Calculated properties

* bare copper(111) versus amorphous HfO<sub>2</sub>, OH coverage 6.7 nm⁻², initial uptake of (cyclopentadienyl)tris(dimethylamido)hafnium after the inhibitor butanethiol (100 Pa; a full layer wherever it stays), partial pressure of the precursor: 10 Pa: transition-state theory on rev-vdW-DF2//r²SCAN+rVV10 (no better than guessing on published processes) (remark: this method missed its lab check on sticking probabilities; first steps on ideal surfaces, not a film's selectivity; one patch of a glass that a learned potential made; this approach missed its lab check on selectivity; uptake on Cu(111) is rough; uptake on HfO2 may be too low) decadic logarithm of the uptake rate ratio r(Cu(111))/r(HfO<sub>2</sub>) at 150 °C -19.2, decadic logarithm of the uptake rate ratio r(Cu(111))/r(HfO<sub>2</sub>) at 250 °C -15.2